DFT results

Zr2TaTe6 in C2/m, two-dimensional crystal, 1L
functional: MS1
remark: doubtful: it includes the strain energy of another functional's geometry
formation enthalpy: -0.68 eV/atom

KLaZr2O6 in C2/m
functional: MACE-MPA-0+D3(BJ) (machine-learned potential)
formation enthalpy: -3.25 eV/atom

CaRhBi in Pnma
functional: r²SCAN
formation enthalpy: -0.65 eV/atom

La5Y3Bi4As2Te2 in Cm
functional: r²SCAN
formation enthalpy: -1.50 eV/atom